Calculated properties

We ran r2SCAN+rVV10 on a platinum interstitial (Pt$_{i}$) in CdMg$_{3}$Te$_{4}$ in P-43m (alloy with an ordered atomic arrangement) and found that its Bader charge on Pt for defect charge state q = +1 is -0.83 e, its Bader charge on Pt for defect charge state q = 0 is -1.03 e, its Bader charge on Pt for defect charge state q = -1 is -1.35 e and its Bader charge on Pt for defect charge state q = -2 is -1.98 e.
When a platinum interstitial (Pt$_{i}$) in Al$_{7}$GaN$_{8}$ in Cm (alloy with an ordered atomic arrangement) is calculated with r²SCAN, the Bader charge on Pt for defect charge state q = +4 is 0.64 e, the Bader charge on Pt for defect charge state q = +3 is 0.32 e, the Bader charge on Pt for defect charge state q = +2 is 0.04 e, the Bader charge on Pt for defect charge state q = +1 is -0.27 e, the Bader charge on Pt for defect charge state q = 0 is -0.75 e and the Bader charge on Pt for defect charge state q = -1 is -0.66 e.